DFT results

r2SCAN+rVV10 run on HfTi2Te6 (space group P-31m) (remark: doubtful: it includes the strain energy of another functional's geometry) finished: ΔE_mix vs. P-3m1 TiTe2 and P-3m1 HfTe2 = 9.235 meV atom⁻¹